## CsCdInP2 (space group No. 12)
PET-MAD-S 1.6 (machine-learned potential) results
formation energy from the elements: -0.4 eV/atom

## TiNiPt2AlGa (space group Pmm2), Pmm2 order with 100% unlike pairs
MACE-MPA-0 (machine-learned potential) results
formation energy from the elements: -0.7 eV/atom

## AgAl3P2Se2 (space group No. 115)
DFT (r2SCAN) results
formation energy from the elements: -0.7 eV/atom

## Ba2IrNiO6 (space group No. 225)
DFT (r2SCAN) results
remark: doubtful: the cell isn't fully relaxed
formation energy from the elements: -1.9 eV/atom

## Hf2GaAl3 (space group R-3m)
BEEF-vdW results
formation energy from the elements: -0.4 eV/atom

## Ta8CoPd3 (space group No. 123)
DFT (r2SCAN) results
remark: doubtful: it includes the strain energy of another functional's geometry
formation energy from the elements: -0.2 eV/atom

## Sr3Hg2P4 (space group No. 12)
PET-MAD-S 1.6 (machine-learned potential) results
formation energy from the elements: -0.9 eV/atom

## Ni4GeS4Se (space group R3m)
N12 results
formation energy from the elements: -0.1 eV/atom